Computed values

| Crystal | Space group | Case | Method | Remark | Result |
|---|---|---|---|---|---|
| IrSi | Pnma | Al diffusing by the vacancy mechanism, on Si's site, paired with a vacancy of Si, axes b < a < c | r2SCAN | not checked against measurements | solute-vacancy binding energy (positive if they attract) 0.10 eV |
| amorphous In-Ga-O with In:Ga = 1:2 | - | hydroxyl's O at interstitial H (charge +1) | r2SCAN with a full core hole | such values missed their lab check; a learned potential made the glass; some sites aren't minima in HSE06; some sites include a lasting rearrangement of the glass | centroid of the O K-edge absorption (over 528 to 548 eV, with 1 eV broadening, calibrated to ZnO's measured peak, mean over the 7 sites where it's bonded to 2 Ga) 539.70 eV; centroid of the O K-edge absorption (over 528 to 548 eV, with 1 eV broadening, calibrated to ZnO's measured peak, mean over the 7 sites where it's bonded to 2 In and 1 Ga) 539.54 eV; centroid of the O K-edge absorption (over 528 to 548 eV, with 1 eV broadening, calibrated to ZnO's measured peak, mean over the 10 sites where it's bonded to 1 In and 1 Ga) 539.46 eV; centroid of the O K-edge absorption (over 528 to 548 eV, with 1 eV broadening, calibrated to ZnO's measured peak, mean over the 4 sites where it's bonded to 1 In and 2 Ga) 539.71 eV; shift of the onset of the O K-edge absorption (relative to the same atom without the defect, mean over 32 sites) 1.74 eV; shift of the onset of the O K-edge absorption (relative to the same atom without the defect, lowest of 32 sites) 0.59 eV |
| a 5-atom Pd cluster on Ir(111) | - | lowest form found, unreacted with the surface | RPBE | the same calculation in r2SCAN+rVV10 missed its lab check | binding energy per atom against isolated adatoms (positive if bound) 0.16 eV; energy to detach one atom as an isolated adatom 0.28 eV; binding energy per atom against free atoms (positive if bound) 3.10 eV; energy to split into adsorbed clusters of 3 and 2 atoms 0.38 eV |
| HfSiO4 | I41/amd | interstitial Al, in the lowest form on its migration path | PBEsol | a rival form or path lies close; not checked against measurements | lowest principal value of the elastic dipole (positive if it expands the crystal) (charge +1, Fermi level at the valence band top) 14.0 eV; middle principal value of the elastic dipole (positive if it expands the crystal) (charge +1, Fermi level at the valence band top) 15.8 eV; highest principal value of the elastic dipole (positive if it expands the crystal) (charge +1, Fermi level at the valence band top) 22.7 eV |
| Hf(NMe2)4 adsorbed on bare WC(0001), ending in W | - | coverage 1.14 per nm², intact | r2SCAN+rVV10 | this method missed its lab check; at best metastable, as a reacted form is lower in r2SCAN+rVV10 | adsorption energy (negative if bound) -3.99 eV |
| amorphous Ga-Zn-O with Ga:Zn = 2:1 | - | O atom (bonded to 3 Ga; 3.73 Å from the defect) at an O vacancy holding two H (charge +2; as one H on metal and a hydroxyl; the missing O was bonded to 2 Ga and 1 Zn; nearest metals Zn at 1.7 Å, Ga at 1.8 Å, Ga at 3.1 Å, Ga at 3.3 Å and Ga at 3.3 Å) | r2SCAN | not checked against measurements; a learned potential made the glass; includes a lasting rearrangement of the glass; without the cell's charged background, about 0.2 eV higher per unit of positive charge; with the core hole its sign may differ | initial-state O 1s binding-energy shift (relative to its element's mean in the defect-free film) -0.03 eV; initial-state O 1s binding-energy shift (relative to the same atom without the defect) -0.09 eV |
| Pca2₁ HfO2 with Sc on 3.12% and P on 3.12% of the cation sites | - | stress-free, one quasi-random Hf30ScPO64 cell, single domain, axis 1 the long one and 3 along the polarization as counted from fluorite | r2SCAN+rVV10 | not checked against measurements | piezoelectric constant e33 -1.25 C/m²; piezoelectric constant e31 -1.74 C/m²; piezoelectric constant e32 -1.49 C/m²; piezoelectric constant e15 -0.23 C/m²; piezoelectric constant e24 0.61 C/m² |
| α-cristobalite SiO2(101) with 4.9 single silanols per nm² | - | reaction O-H* + Ti(OMe)4 → O-Ti(OMe)3* + MeOH (first ligand exchange), 1.63 nm² cell | HSE06-D3(BJ)//r2SCAN+rVV10 with a ωB97M-V cluster correction | r2SCAN+rVV10 missed its lab check on barriers | activation barrier (from the adsorbed state) 0.05 eV; transition-state energy (relative to the separated reactants) -1.05 eV; reverse barrier (from the adsorbed products) 0.61 eV; overall barrier (largest rise from any state to a later one, desorption included) 0.79 eV |
| MoN | Pnma | Ga_{Mo}, rich limits set by the pure elements or spontaneous vacancies, ignoring other compounds | RPBE on r2SCAN geometries | not checked against measurements; the perfect host can distort, which makes this less sure | solution energy (Mo-rich, Ga from bulk Ga) 1.96 eV; solution energy (N-rich, Ga from bulk Ga) 1.52 eV |
| TaAl3 | I4/mmm | D022 structure, under a constant hydrostatic pressure of 4 GPa, in shear on (001) along [010], other stresses relaxed, stress and strain counted from the hydrostatic state | r2SCAN | - | stiffness of the softest long-wavelength acoustic wave (at 14% shear strain) 49.8 GPa; stiffness of the softest long-wavelength acoustic wave (at 21% shear strain) 21.2 GPa |
| vapor-phase ligand metathesis of Hf(CH3)3I with Al(CH3)3 giving Hf(CH3)4 and Al(CH3)2I | - | - | collision-limit rate theory on PBE0-D3(BJ)//ωB97X-D3(BJ) | not checked against measurements; no saddle was found, and the real rate may be far lower | log10 of an upper bound on the rate constant in cm³ molecule⁻¹ s⁻¹ (100 °C, high-pressure limit) -14.7; log10 of an upper bound on the rate constant in cm³ molecule⁻¹ s⁻¹ (200 °C, high-pressure limit) -13.5; log10 of an upper bound on the rate constant in cm³ molecule⁻¹ s⁻¹ (300 °C, high-pressure limit) -12.7; log10 of an upper bound on the rate constant in cm³ molecule⁻¹ s⁻¹ (400 °C, high-pressure limit) -12.1 |
| CF4 on the bare nickel (111) surface | - | coverage 1.20 per nm², intact | r2SCAN+rVV10 | this method missed its lab check | adsorption energy (negative if bound) -0.23 eV |
| amorphous In-Ga oxide (In:Ga = 2:1) | - | O atom (bonded to 1 In and 2 Ga; 2.96 Å from the defect) at an O vacancy (charge 0; the missing O was bonded to 1 In and 2 Ga; nearest metals Ga at 1.7 Å, Ga at 2.0 Å, In at 2.4 Å, In at 2.9 Å and Ga at 3.7 Å) | r2SCAN | not checked against measurements; a learned potential made the glass; it may ionize in a larger cell; with the core hole its sign may differ | initial-state O 1s binding-energy shift (relative to its element's mean in the defect-free film) 0.68 eV; initial-state O 1s binding-energy shift (relative to the same atom without the defect) 0.14 eV |
| bare (110)-oriented RuO2 surface | - | ordered monolayer of the sulfonic acid C12H26O3S (R-SO3H → RSO3* + H*, R = dodecyl, H* on a surface anion), 3.4 molecules per nm², 2 per cell | rev-vdW-DF2 | this kind of calculation missed its lab check; r2SCAN+rVV10's magnetism here may be an artefact; such changes were mostly too negative; without spin, though the layer may be magnetic | change in work function on coating -0.14 eV |
| amorphous In-Ga-O with In:Ga = 3:1 | - | O atom (bonded to 1 In and 2 Ga; 2.80 Å from the defect) at an O vacancy holding one H (charge +1; as H on metal; the missing O was bonded to 3 In and 1 Ga; nearest metals Ga at 1.8 Å, In at 2.2 Å, In at 2.3 Å, In at 2.8 Å and Ga at 3.4 Å) | HSE06 on r2SCAN geometries | such values missed their lab check; a learned potential made the glass | quadrupole coupling C_Q of ¹⁷O 5.62 MHz |
| amorphous In-Zn oxide (In:Zn = 1:5) | - | Zn atom (neighbours O at 1.88, 1.89 and 1.89 Å; nearest metal Zn at 2.74 Å; 2.58 Å from the defect) at an O vacancy (charge +2; the missing O was bonded to 2 In and 2 Zn; nearest metals Zn at 2.0 Å, In at 2.4 Å, Zn at 2.6 Å, In at 2.9 Å and Zn at 3.3 Å) | LAK ΔSCF on r2SCAN geometries | not checked against measurements; a learned potential made the glass; without the cell's charged background, about 0.2 eV higher per unit of positive charge | core-level Zn 2p binding-energy shift (relative to its element's mean in the defect-free film) 0.70 eV |
| AlN(0001) with 75% F coverage relative to the top-layer Al sites | - | C atom (bonded to H and 2 C) of intact adsorbed acetylacetone (enol), coverage 1.00 per nm² | r2SCAN on r2SCAN+rVV10 geometries | the slab has an unscreened polarization field; a bond of the surface opens | Bader charge of C (ground state) 0.26 e; Bader charge of C (with the core hole, counting its charge) -1.22 e; adsorbate's gain of Bader electrons with the core hole (which overstates the charge transfer) 0.13 |
| interstitial O near the interface of amorphous La2O3 on amorphous SiO2 | - | 3.2 Å into the amorphous La2O3 from interface 1, bonded to 4 La + 1 O at charge +2, bonded to 4 La at charge -2, Fermi level at the VBM of amorphous La2O3, against O2 molecules | HISS | one site in one model; includes a wider rearrangement of the stack; the defect moves or rebonds away from this site; not converged with the cell's size; not checked against measurements | formation energy (charge +2) -4.10 eV; formation energy (charge +1) -1.46 eV; formation energy (charge 0) 0.02 eV |
| aqueous cleavage of the Si-Si bond of SiF3-SiH2PH2 (a cluster model of phosphorus-doped silicon) by water | - | 3 further explicit waters, in pure water, associative path | B3LYP-D4/C-PCM | this method missed its lab check | Gibbs energy rise at 25 °C (between the two points that set ωB97M-V's barrier) 104.1 kJ/mol |
| H_i defect in amorphous In-Ga-Mg oxide, cation ratio In:Ga:Mg = 1:1:1 | - | Fermi level at the conduction band minimum, against ½H2 | DD-PBE0 | a learned potential made the glass; not checked against measurements | standard deviation over sites of the formation energy (charge +1) 0.28 eV; standard deviation over sites of the formation energy (charge -1, counting only the hydride at -1) 0.27 eV |
| Mo(110), with half a layer of O in threefold hollows (2×1) | - | band of the bend of NH bonded to two Mo and N (the lower in wavenumber of 2 such; one mode per cell) at the reacting site after the step N2H4 → NHNH2* + H* (N2H4 dissociates at a bond to H), 1.1 nm² cell | r2SCAN+rVV10 | such values missed their lab check in r2SCAN+rVV10; the product may have lower forms | harmonic wavenumber 739 cm-1; harmonic wavenumber with D in place of H 577 cm-1 |
| Si2Cl6 on the Mo/Si-terminated (110) surface of tetragonal MoSi2 | - | - | detailed balance with unit sticking on r2SCAN+rVV10//rev-vdW-DF2 | the same calculation in rev-vdW-DF2 missed its lab check on binding energies | log10 of the desorption rate constant in s⁻¹ (200 °C) -2.7; log10 of the desorption rate constant in s⁻¹ (300 °C) 0.7; log10 of the desorption rate constant in s⁻¹ (400 °C) 3.1 |
| gaseous Ta(NtBu)(NEtMe)2 | - | name: (tert-butylimido)bis(ethylmethylamido)tantalum | binary-encounter-Bethe (BEB) theory on G0W0 levels//ωB97X-D3(BJ) | not checked against measurements | peak total electron-impact ionization cross section 44.1 Å²; electron energy at the peak of the ionization cross section 70 eV |
| beta-Si3N4 | P63/m | B on Si's site next to C on Si's site, net spin 1 μB at charge 0 and 0 μB at charge -1, in a metastable form at charge 0 | HISS | the pair isn't bound at some charges; such values missed their lab check | vertical emission energy if radiative (electron capture at charge 0) 4.29 eV; vertical photoionization energy (electron release from charge -1) 6.28 eV; vertical emission energy if radiative (hole capture at charge -1) 0.34 eV; vertical photoionization energy (hole release from charge 0) 2.34 eV |
| Zr-for-Ru substitution in amorphous Ru50Ta50 | - | mean over sites | r2SCAN | not checked against measurements; a learned potential made the glass; some hops differ from the host atom's; only 1 site gave a value; sites were chosen for an easy hop of the host's atom | binding energy to a neighbouring Ru vacancy (positive if they attract) 0.16 eV |
| amorphous mixed oxide of indium, gallium and zinc in the atomic proportions 3:1:1 | - | Zn atom (bonded to 3 O; to 4 O without the defect; 3.52 Å from the defect) at an O vacancy (charge +2; the missing O was bonded to 2 In and 1 Ga; nearest metals Ga at 1.8 Å, In at 2.0 Å, In at 2.5 Å, In at 3.4 Å and Zn at 3.5 Å) | r2SCAN | such values missed their lab check; a learned potential made the glass; includes a lasting rearrangement of the glass | quadrupole coupling C_Q of ⁶⁷Zn 47.1 MHz; field-gradient asymmetry η 0.27 |
| Cu | Fm-3m | In randomly substituted for Cu, 5.8 per 100 lattice sites | r2SCAN on PBEsol geometries | - | rough share of the projected density of states at the Fermi level (on Cu) 93 %; rough share of the projected density of states at the Fermi level (on In) 7 % |
| monoclinic ZrO2 | P21/c | C_{O}-Ta_{Zr} associate, charge 0, spin 1/2, on the O site with 4 Zr at a mean 2.21 Å, about C1 symmetry, nucleus: O with 3 Zr at 2.05 to 2.18 Å, 2.95 Å from the atom with the most spin | DD-PBE0 on HSE06 geometries | this charge is never the stable one | isotropic ¹⁷O hyperfine coupling a -6.65 MHz; axial ¹⁷O hyperfine coupling b (A∥ = a + 2b) -3.57 MHz; quadrupole coupling eQVzz/h of ¹⁷O -0.61 MHz; net spin on the atom (in its Voronoi cell) 0.024 electrons |
| missing Si atom near the SiO2/4H-SiC(11-20) interface | - | 0.7 Å into the 4H-SiC from interface 1, at a site bonded to 3 C + 1 O | r2SCAN | one site in one model; the defect moves or rebonds away from this site; includes a wider rearrangement of the stack; the same calculation in HSE06 missed its lab check | transition level above valence band of 4H-SiC (+2/+1) 1.05 eV |
| amorphous In-Ga-O with In:Ga = 1:5 | - | O atom (neighbours Ga at 1.82 Å (which has 5 O), Ga at 1.89 Å (5 O), Ga at 1.92 Å (5 O)), defect-free, quenched sample 7, 1 eV broadening, energy scale calibrated to ZnO's measured peak | r2SCAN with a full core hole | not checked against measurements; a learned potential made the glass | peak cross-section of the O K-edge absorption (1st of 3 peaks) 0.87 Mb; peak cross-section of the O K-edge absorption (2nd of 3 peaks) 0.88 Mb; peak cross-section of the O K-edge absorption (3rd of 3 peaks) 0.85 Mb |
| hexagonal La2O3(0001), initially bare, with 3.3 O per nm² each replaced by 2 F | - | reaction O(surface) + F2(g) → 2 F(surface) + 1/2 O2(g), 1.20 nm² cell | RPBE//r2SCAN+rVV10 | not checked against measurements; a rebuilt layer, which a real surface needn't reach | mean reaction energy (from zero up to this coverage) -6.03 eV |
| bond scission in Co(CO)3(NO)* to give Co(CO)3* and NO* on Si-terminated CoSi2(111) with a pre-existing Co adlayer of 5.4 atoms per nm² | - | 1.12 nm² cell | harmonic transition-state theory on r2SCAN+rVV10//rev-vdW-DF2 | the same calculation in rev-vdW-DF2 missed its lab check on clean surfaces' barriers; may be too fast, as any rise to the separated fragments isn't counted | log10 of the reaction probability per collision from the gas (300 °C) 0.0 |